{"formula": "orthorhombic Cu2SiO3", "sg": "No. 36", "xc": "PBEsol", "electron effective mass [electron masses]": 1.02}
{"formula": "monoclinic ordered Ta0.25Nb0.75", "sg": "No. 10", "xc": "HSE06", "theoretical band gap [eV]": 0.0}
{"formula": "tetragonal PdNi2Cd3", "sg": "No. 123", "xc": "r2SCAN+rVV10", "density of states within about 0.4 eV of the Fermi level [states/eV per atom]": 0.406}
{"formula": "hexagonal cobalt monoboride", "sg": "No. 187", "experimental value": "CoB (Pnma): band gap = 0 eV (a metal, no gap)", "xc": "PBEsol+DMFT", "theoretical band gap [eV]": 0.0}
{"formula": "orthorhombic Ga2AlSbAs2", "sg": "No. 21", "xc": "HISS", "remark": "doubtful: the cell and its end members may not have kept one structure", "energy of mixing from Ga2AlSb3 and Ga2AlAs3 in the F222 structure [meV/atom]": 31.68}
{"formula": "Ir2Pd3", "sg": "C2/m", "xc": "HSE06", "volume [Å³ per atom]": 14}
{"formula": "Ba2PdH4", "sg": "I4/mmm", "case": "on the lattice of Ca2PdH4", "xc": "HSE06", "theoretical band gap [eV]": 1.6}
{"formula": "monoclinic ordered Sr0.5Ca1.5Bi3", "sg": "No. 5", "xc": "PBEsol", "density [g/cm³]": 7.562, "mean distance to the nearest neighbour [Å]": 3.267, "lattice constant a [Å]": 9.070, "lattice constant b [Å]": 9.151, "lattice constant c [Å]": 8.835, "β of the conventional cell [°]": 118.9}